First-principles data

Within PET-OMat-S (machine-learned potential), MnP-type GeNi (remark: without LO-TO splitting) is found to have an ω_max(Γ) of 263 1/cm.
A nanosheet of Cl2Co (biaxial strain ε∥ = +3.6%) was studied in r2SCAN (remark: without LO-TO splitting), where its ω_max(Γ) equals 246 1/cm.